DFT results

formula; symmetry; case; functional; remark; result
Bi2CN2O2; P-3m1, trigonal; -; WC; -; formation enthalpy -0.50 eV/atom
YbMn2Ge2; I4/mmm; +0.8% biaxial strain in the (001) plane; r²SCAN; "not the ground state; 4f moments left out"; magnetization M 1.53 μB/atom